Computed values

crystal & symmetry & case & method & remark & result \\
\hline
W₂RuAl & I4/mmm & - & DFT (PBEsol) & - & minimum optical phonon frequency ω_min at the Γ point (imaginary modes negative) 126.9 cm⁻¹ \\
MnFeCoSn & Pmmm & on the lattice of MnCoRuSn & HSE06 hybrid DFT & doubtful; without LO-TO splitting & highest phonon wavenumber at q = 0 (without LO–TO splitting) 266 cm⁻¹ \\
Na₂TlPSe₄ & I-42m & at 4 GPa & r2SCAN meta-GGA & - & lattice parameter along the a axis 7.207 Å; unit cell dimension c 7.633 Å; density 5.003 g/cm^3; average nearest-neighbor distance ⟨dNN⟩ 2.466 Å; minimum first-shell distance around Tl 3.256 Å; maximum first-shell Tl–neighbour separation r_max 4.077 Å \\
KAs & Cmcm & - & HSE06 hybrid DFT & - & near-Fermi-level density of states (DOS, window half-width ≈ 0.2 eV) 0.315 states/eV per atom \\